First-principles data

PBEsol gives iron in #225 ((001) plane strained biaxially by +1.6%, remaining dimensions unchanged) (remark: doubtful) an average distance from each atom to its closest neighbor of 2.425 angstrom, a d$_{min}$(Fe–first shell) of 2.425 angstrom and a distance from Fe to its farthest first-shell neighbor of 2.444 angstrom.

PBE gives In$_4$GaPSb$_4$ in #8 ((010) plane strained biaxially by +2%, remaining dimensions unchanged) an average distance from each atom to its closest neighbor of 2.724 angstrom, a d$_{min}$(Sb–first shell) of 2.726 angstrom and a distance from Sb to its farthest first-shell neighbor of 2.941 angstrom.

PBEsol gives GeZrTi$_2$O$_8$ in #35 (keeping the HfZrTi$_2$O$_8$ lattice) an average distance from each atom to its closest neighbor of 1.962 angstrom and an average distance from the Ge site to its 6 nearest neighbors of 1.964 angstrom.

r2SCAN gives HfGe3O8 in Cmmm (-3.6% biaxial strain in the (001) plane, other dimensions held) an average distance from each atom to its closest neighbor of 1.858 angstrom, a d$_{min}$(Ge–first shell) of 1.816 angstrom and a distance from Ge to its farthest first-shell neighbor of 1.905 angstrom.

PBE+D3(BJ) predicts that Hf$_3$ZrSe$_5$Te$_3$ in #6 ((001) plane strained biaxially by -4.5%, remaining dimensions unchanged) has an average distance from each atom to its closest neighbor of 2.681 angstrom, a d$_{min}$(Hf–first shell) of 2.609 angstrom and a distance from Hf to its farthest first-shell neighbor of 2.863 angstrom.

PBE gives LaCuZn in #44 (keeping the CeCuZn lattice) an average distance from each atom to its closest neighbor of 2.761 angstrom and an average distance from the La site to its 14 nearest neighbors of 3.159 angstrom.

PBE predicts that disilicon dinitride oxide in #36 (+2% axial strain along [100] at fixed cross-section) has an average distance from each atom to its closest neighbor of 1.686 angstrom, a d$_{min}$(Si–first shell) of 1.651 angstrom and a distance from Si to its farthest first-shell neighbor of 1.749 angstrom.

rVV10 gives Sn3CdO4 in P4mm (on the lattice of Sn3ZnO4) an average distance from each atom to its closest neighbor of 2.237 angstrom and an average distance from the Cd site to its 4 nearest neighbors of 2.214 angstrom.

PBEsol gives HgZnSe$_2$ in #156 (+2.4% axial strain along [1-100] at fixed cross-section) an average distance from each atom to its closest neighbor of 2.525 angstrom, a d$_{min}$(Zn–first shell) of 2.443 angstrom and a distance from Zn to its farthest first-shell neighbor of 2.543 angstrom.

r2SCAN predicts that a two-dimensional crystal of SnAsSe (keeping the GeAsSe lattice) has an average distance from each atom to its closest neighbor of 2.490 angstrom, a height difference Δz between the highest and lowest atoms of 3.746 angstrom and an average distance from the Sn site to its 4 nearest neighbors of 2.561 angstrom.

r2SCAN gives Sn$_4$Si$_4$C$_5$Ge$_3$ in #6 ((100) plane strained biaxially by -2.25%, remaining dimensions unchanged) an average distance from each atom to its closest neighbor of 2.052 angstrom, a d$_{min}$(Si–first shell) of 1.864 angstrom and a distance from Si to its farthest first-shell neighbor of 2.007 angstrom.

PBE gives Ru$_2$Pt in #164 (keeping the Ru$_2$Co lattice) an average distance from each atom to its closest neighbor of 2.564 angstrom and an average distance from the Pt site to its 12 nearest neighbors of 2.661 angstrom.

PBEsol gives hollandite RbRu$_4$O$_8$ ((001) plane strained biaxially by +3.6%, remaining dimensions unchanged) an average distance from each atom to its closest neighbor of 2.066 angstrom, a d$_{min}$(Ru–first shell) of 1.955 angstrom and a distance from Ru to its farthest first-shell neighbor of 2.049 angstrom.

PBEsol gives Ge$_4$TeS$_3$Se$_4$ in #156 (keeping the Pt$_4$TeS$_3$Se$_4$ lattice) an average distance from each atom to its closest neighbor of 2.548 angstrom and an average distance from the Ge site to its 6 nearest neighbors of 2.588 angstrom.

r2SCAN predicts that MgZn$_3$O$_4$ in #156 ((0001) plane strained biaxially by +1.6%, remaining dimensions unchanged) has an average distance from each atom to its closest neighbor of 1.995 angstrom, a d$_{min}$(Zn–first shell) of 1.997 angstrom and a distance from Zn to its farthest first-shell neighbor of 2.008 angstrom.

PBEsol gives Fe$_4$C in #221 (keeping the Fe$_4$N lattice) an average distance from each atom to its closest neighbor of 2.003 angstrom and an average distance from the C site to its 6 nearest neighbors of 1.850 angstrom.

PBEsol gives HfTi$_3$O$_8$ in #21 ((010) plane strained biaxially by +4.5%, remaining dimensions unchanged) an average distance from each atom to its closest neighbor of 2.014 angstrom, a d$_{min}$(Ti–first shell) of 1.986 angstrom and a distance from Ti to its farthest first-shell neighbor of 2.055 angstrom.

PBEsol predicts that Sr$_2$RuNbO$_6$ in #87 ((001) plane strained biaxially by +1.6%, remaining dimensions unchanged) has an average distance from each atom to its closest neighbor of 2.131 angstrom, a d$_{min}$(Ru–first shell) of 1.999 angstrom and a distance from Ru to its farthest first-shell neighbor of 2.025 angstrom.

r2SCAN gives Ca2TiVO6 in P4/mmm (on the lattice of Sr2TiVO6) an average distance from each atom to its closest neighbor of 2.094 angstrom and an average distance from the Ca site to its 12 nearest neighbors of 2.744 angstrom.

PBE gives Mg$_2$Sn$_2$SiO$_8$ in #12 (keeping the Mg$_2$Sn$_2$GeO$_8$ lattice) an average distance from each atom to its closest neighbor of 1.951 angstrom and an average distance from the Si site to its 6 nearest neighbors of 1.906 angstrom.

r2SCAN predicts that W$_3$Mo in #166 ((11-20) plane strained biaxially by +3.6%, remaining dimensions unchanged) has an average distance from each atom to its closest neighbor of 2.776 angstrom, a d$_{min}$(Mo–first shell) of 2.776 angstrom and a distance from Mo to its farthest first-shell neighbor of 2.849 angstrom.

PBE gives NbWCN in #156 ((0001) plane strained biaxially by +2.25%, remaining dimensions unchanged) an average distance from each atom to its closest neighbor of 2.232 angstrom, a d$_{min}$(Nb–first shell) of 2.299 angstrom and a distance from Nb to its farthest first-shell neighbor of 2.303 angstrom.

r2SCAN predicts that aluminum monoxycarbide in #156 (keeping the Ga$_2$CO lattice) has an average distance from each atom to its closest neighbor of 1.955 angstrom and an average distance from the Al site to its 4 nearest neighbors of 2.005 angstrom.

PBEsol predicts that Ag$_3$In$_4$Sb in #6 (+1.5% [100]/[010] shear strain) has an average distance from each atom to its closest neighbor of 2.804 angstrom, a d$_{min}$(Sb–first shell) of 2.803 angstrom and a distance from Sb to its farthest first-shell neighbor of 3.003 angstrom.